Computed values

Q: What does r2SCAN+rVV10 give for a loss peak (mostly the O-H stretch of weakly hydrogen-bonded OH bonded to Si) in the infrared difference spectrum (after less before, reacting groups only, field normal to the surface, 20 cm-1 line width) of the step Si-O-H* + HfCl4 → Si-O-HfCl3* + HCl (earlier: SiCl4 binds at O-H and loses Cl as HCl, then H2O replaces the grafted group's Cl with OH, releasing HCl (three times)) on α-cristobalite SiO2(101) with 4.9 single silanols per nm² (1.6 nm² cell) (remark: not checked against measurements; the product may have lower forms)?
A: The infrared intensity lost (per cell, as that of one line of the same height) is 3.3 km/mol.

Task: estimate the r2SCAN+rVV10 result for a loss peak (mostly the rock of CH3 bonded to N) in the infrared difference spectrum (after less before, reacting groups only, field normal to the surface, 20 cm-1 line width) of the step O-H* + O-SiMe2(NMe2)* → (O)2SiMe2* + HNMe2 (earlier: SiMe2(NMe2)2 binds at O-H and loses NMe2 as HNMe2) on amorphous InGaZnO4 surface with 6.9 OH groups per nm² (1.2 nm² cell) (remark: not checked against measurements; one small patch, and a learned potential made the glass; the product may have lower forms).
Answer: infrared intensity lost (per cell, as that of one line of the same height) 2.2 km/mol

Q: What does r2SCAN+rVV10 give for a loss peak (mostly the Sn-H stretch of SnH bonded to three Si) in the infrared difference spectrum (after less before, reacting groups only, field normal to the surface, 20 cm-1 line width) of the step H* + H* → H2(g) (at the two atoms of one dimer (Si-H and Sn-H)) on (001)-oriented silicon (2×1 surface, bare apart from the active site) (2.4 nm² cell) (remark: not checked against measurements; the product may have lower forms)?
A: The infrared intensity lost (per cell, as that of one line of the same height) is 39 km/mol.